DFT results

crystal & space group & case & method & work function φ [eV] \\
\hline
HfN$_{2}$Zr & No. 59 & (100) surface, 14.1 Å film & r2SCAN+D3(BJ) & 3.92 \\
TiW4 & I4/m & (110) surface, 10.0 Å film & PBEsol & 4.18 \\
Bi$_{2}$Ca$_{3}$HNa & No. 71 & (100) surface, 11.5 Å film & LDA & 2.79 \\
CaGa$_{5}$Sc$_{4}$ & No. 123 & (110) surface, 4.8 Å film & r2SCAN & 3.56 \\
MoSe$_{4}$Sn & - & chlorine dopant on a selenium site (next to 2 Mo and 1 Sn) in a sheet, 1 in 24 & PBEsol & 5.26 \\
Co$_{2}$La$_{2}$Mg & No. 71 & (010) surface, 11.4 Å film & rMS-RPBEl & 3.12 \\
C14 Laves phase ScTc2 & P63/mmc & (10-10) surface, 4.5 Å film & WC & 3.76 \\
AlIn$_{2}$Zr & No. 139 & (100) surface, 10.3 Å film & r2SCAN+D3(BJ) & 4.24 \\
TiRh2 & Pnma & (100) surface, 10.5 Å film & r2SCAN-L & 4.16 \\
ScAl2Si2 & P-3m1 & (0001) surface, 12.3 Å film & r2SCAN & 4.18 \\
BaGa$_{2}$Ge$_{2}$ & No. 63 & (010) surface, 10.7 Å film & optB88-vdW & 3.63 \\
CaLa2Pt2PdSn3 & Amm2 & (010) surface, 13.1 Å film & HISS & 2.69 \\
GaNbZr & No. 139 & (100) surface, 7.6 Å film & r2SCAN+SOC & 3.68 \\
NiBiTe & P3m1 & (11-20) surface, 16.0 Å film & SG4 & 4.43 \\
Ti3TaMn2 & - & (101) film, about 11 Å thick (on the ordered crystal's own axes), with Cr for the outermost Mn & r2SCAN & 3.67 \\
C$_{3}$Hf$_{2}$V & No. 139 & (110) surface, 6.7 Å film & HSE12s+SOC & 3.60 \\
C$_{2}$S$_{2}$YZr$_{3}$ & No. 156 & (11$\bar{2}$0) surface, 6.9 Å film & r2SCAN & 3.06 \\
AlCuIrTi & No. 216 & (110) surface, 6.4 Å film & vdW-DF-cx & 4.09 \\
TaTcIrAl & F-43m & (110) surface, 10.9 Å film & PBEsol & 4.70 \\
CaRhSn$_{2}$ & - & (001)-oriented film, about 15 Å thick & rVV10 & 4.17 \\
AgAuSr & No. 62 & (110) surface, 7.9 Å film & r2SCAN & 3.28 \\
Al$_{2}$H$_{2}$Sr & No. 164 & (11$\bar{2}$0) surface, 11.3 Å film & r2SCAN & 3.85 \\
C$_{4}$MoNbTi$_{2}$ & No. 166 & (11$\bar{2}$0) surface, 4.6 Å film & HISS & 4.13 \\
Ba$_{2}$Bi$_{3}$O$_{2}$Sr$_{4}$ & No. 139 & (101) surface, 14.9 Å film & r2SCAN & 2.87 \\